Computed values

compound  symmetry  case  theory  work function [eV]
PdNb2S2Se4  C2/m, no. 12  free-standing 2D crystal, 1 monolayer  optB88-vdW  5.53
Y2Sb (100)  P4/nmm, no. 129  film thickness 11.0 Å  LDA  3.53
ordered Hf0.5Zr0.5Zn2 (100)  Immm, no. 71  film thickness 8.5 Å  LDA  4.65
Mg2Rh6C (111)  Fm-3m, no. 225  film thickness 18.1 Å  r²SCAN+D3(BJ)  4.68
Co3Ga2Al2 (10-11)  R-3m, no. 166  film thickness 10.2 Å  PBEsol  4.10
Ta3Mo  P21/m  (010) surface, 9.2 Å film  r²SCAN+SOC  4.79
NbNiCuAl  F-43m  (110) surface, 4.2 Å film  HSE06  4.27
TaWMo2 (010)  Imm2, no. 44  film thickness 9.0 Å  vdW-DF-cx  4.35